First-principles data

HSE06 predicts that Cr_Ga in β-Ga₂O₃ [C2/m] (charge +2, spin 1/2, on the Ga site with 4 O at a mean 1.84 Å, about Cs symmetry) has a sum of Cr atomic spin populations of 1.00 electrons, a sum of Ga atomic spin populations of 0.02 electrons and a sum of O atomic spin populations of -0.02 electrons.